Simulation summary

PBEsol ΔSCF on HSE06 geometries predicts that a Si atom (bonded to 2 O at 1.60 to 1.90 Å, 1 C at 1.90 Å and 1 Si at 2.44 Å; 1.6 Å from the defect's centre; 0.6 Å into the amorphous SiO2 from the interface) at an O vacancy with added H (charge +1; 0.7 Å into the amorphous SiO2 from the interface) in a stack of SiO2 on 4H-SiC(11-20) (remark: atoms' shifts narrowly missed their lab check; one small model of the interface; the passivant doesn't stay bonded at the defect; the frozen core made Si's shifts 12% too large in test molecules; includes this model's interface dipole) has an E_B(Si 2p) − ⟨E_B⟩(Si 2p inside defect-free 4H-SiC) of 1.95 eV, a Si 2p ΔBE (initial-state part, ref. mean BE inside 4H-SiC without the defect) of 1.76 eV and a Si 2p binding energy shift due to final-state effects, relative to the average inside the 4H-SiC with the defect absent of 0.19 eV. DFT-r2SCAN gives aluminum-site titanium in gallium aluminum arsenide (Ga7AlAs8) (F-43m) (chemically ordered alloy) (remark: the spin is unsure) a number of unpaired electrons in the +1 charge state of 0.0, a number of unpaired electrons in the 0 charge state of 1, a number of unpaired electrons in the -1 charge state of 2, a local magnetic moment on the Ti atom in charge state 0, within its PAW sphere of 0.86 Bohr magnetons and a local magnetic moment on the Ti atom in charge state -1, within its PAW sphere of 1.40 Bohr magnetons. DFT-r2SCAN gives gallium-site titanium adjacent to an interstitial hydrogen atom in beta-Ga2O3 (C2/m) (charge +1, at a 6-fold site of Ga, C1 symmetry, atom: the defect's H, with 1 O as neighbours) a largest eigenvalue of the on-site force-constant matrix (all other atoms held fixed) of 39.9 eV/Å², an on-site force constant along the intermediate principal axis (all other atoms fixed) of 4.51 eV/Å², an on-site force constant along the softest direction (all other atoms fixed) of 1.65 eV/Å² and a decrease in harmonic zero-point energy on replacing hydrogen with deuterium of 89 meV. rev-vdW-DF2 gives the band of the bend of CH bonded to C and Si (the lower in wavenumber of 2 such; one mode per cell) at the reacting site after the step C2H2(g) → C2H2* (at the two atoms of one dimer (bare Si and bare Si)) on Si(001)-2×1 with adsorbed H on all spectator sites (supercell cross-section 2.4 nm²) (remark: the product may have lower forms) a harmonic vibrational frequency of 676 cm^-1. r2SCAN ΔSCF on r2SCAN+rVV10 geometries predicts that a C atom (in C8H20HfN2; bonded to 2 H, N and C; one of 4 alike) of the adsorbed product of the step O-H* + O-Hf(NEt2)3* → (O)2Hf(NEt2)2* + HNEt2 (earlier: Hf(NEt2)4 binds at O-H and loses NEt2 as HNEt2) on amorphous SiO2 with a surface OH density of 4.1 nm⁻² (adsorption density 0.69 nm⁻²) (remark: not checked against measurements; one small patch, and a learned potential made the glass; the surface is metastable, as it has a lower form; the product may have lower forms) has a core-level C 1s binding-energy shift (relative to C bonded to 2 H, N and C in gaseous Hf(NEt2)4, a mean over 8 such atoms) of -0.09 eV, an initial-state part of the C 1s shift (relative to C bonded to 2 H, N and C in gaseous Hf(NEt2)4, a mean over 8 such atoms) of 0.46 eV and a final-state (screening) part of the C 1s shift (relative to C bonded to 2 H, N and C in gaseous Hf(NEt2)4, a mean over 8 such atoms) of -0.55 eV. DFT-HSE06 gives zirconium-site cobalt in baddeleyite (O2Zr) (charge +1, spin 2, about C1 symmetry, nucleus: O with 1 Co at 2.02 Å and 3 Zr at 2.17 to 2.51 Å, 2.02 Å from the atom with the most spin) (remark: a lower, rearranged state exists; the ground state is unsure) a spin-up minus spin-down p occupation in the atom's PAW sphere of -0.014 electrons. r2SCAN-D4//ωB97X-D3(BJ) gives the gas-phase ligand-exchange reaction BCl2CH3 + Al(CH3)3 → BCl(CH3)2 + Al(CH3)2Cl (remark: not checked against measurements) an enthalpy of activation at 298 K (singlet pathway, from separated reactants) of -14.5 kJ/mol. DFT-r2SCAN predicts that an O atom (of a hydroxyl; neighbours In at 2.11 Å (which has 5 O), Ga at 2.18 Å (5 O), In at 2.29 Å (5 O); H at 0.978 Å; 0.98 Å from the defect) at interstitial H (charge -1; as a hydroxyl; nearest metals Ga at 2.5 Å, In at 2.6 Å, In at 2.7 Å, Ga at 2.8 Å and In at 3.5 Å) in amorphous In-Ga oxide (In:Ga = 2:1) (remark: not checked against measurements; a learned potential made the glass; it may ionize in a larger cell; metals trap two of the electrons, and in HSE06 such forms are almost never as stable as charge +1; without the cell's charged background, about 0.2 eV higher per unit of positive charge; with the core hole its sign may differ) has an initial-state O 1s core-level shift (CLS) from the mean O binding energy in the defect-free film of 0.83 eV and an O 1s binding energy shift without final-state effects, relative to the same atom in the absence of the defect of 1.50 eV. rev-vdW-DF2//r2SCAN+rVV10 predicts that the etch step *TiF + HF(g) → *TiF-F + H (on 1 O) (HF splitting its H-F bond) on fluorinated rutile TiO2(110), with 5.2 terminal F and 5.2 bridging F per nm² (1.15 nm² cell) (remark: not checked against measurements; an adsorbed atom ends beneath the surface; other bonds change too; sensitive to the slab's thickness; the surface is metastable, as it has a lower form) has a reaction energy of the same dissociation from separated reactants to the lowest-energy product found (bonding may differ from the equation) of 0.07 eV. transition-state theory with Eckart tunneling on PW6B95-D3(BJ)//ωB97X-D3(BJ) gives the gas-phase ligand-exchange reaction GeH2Cl2 + SiH4 → GeH3Cl + SiH3Cl (remark: not checked against measurements) a log₁₀ of the rate coefficient in cm³ molecule⁻¹ s⁻¹ at 100 °C in the high-pressure limit of -34.4, a log₁₀ of the rate coefficient in cm³ molecule⁻¹ s⁻¹ at 200 °C in the high-pressure limit of -29.8, a log₁₀ of the rate coefficient in cm³ molecule⁻¹ s⁻¹ at 300 °C in the high-pressure limit of -26.8 and a log₁₀ of the rate coefficient in cm³ molecule⁻¹ s⁻¹ at 400 °C in the high-pressure limit of -24.6. r2SCAN+rVV10 on rev-vdW-DF2 geometries predicts that an ordered monolayer of C6H6O (R-OH → RO* + H*, R = phenyl, H* on a surface anion) on adsorbate-free RuO2(110) (packing density 2.55 molecules/nm², 1 per supercell) (remark: this kind of calculation missed its lab check; r2SCAN+rVV10's magnetism here may be an artefact; such changes were mostly too negative; without spin, though the layer may be magnetic) has a work function shift relative to the uncoated surface of -0.68 eV. DFT-r2SCAN predicts that Ia-3 In2O3 with 4.8×10²⁰ Pb atoms/cm³ occupying 1.56% of the In positions (uncharged dopants in a regular array, each next to 6 oxygen atoms, r2SCAN lattice as before doping, point symmetry 2 at the dopant, SOC ignored) (remark: not checked against measurements; another form is close in energy, and other methods may prefer it) has a height of the Fermi level above the conduction band bottom in the undoped crystal with the same free-electron density and a uniform neutralising background of 0.846 eV.